DFT results

Co in P63/mmc, in tension along [2-1-13], other stresses relaxed; DFT-PBEsol (remark: past the first instability in PBEsol); minimum Co–Co distance at maximum stress among atoms that are neighbors in the unstrained crystal: 2.41 Å; d_max(Co–Co) at peak stress over the neighbour pairs of the undeformed lattice: 2.70 Å